Crystal & Symmetry & Method & Calculated smallest valence-to-conduction band separation at the same k-point [eV] \\
\hline
Sr$_2$ZnF$_6$ & I4/mmm & DFT (r2SCAN) & 6.58 \\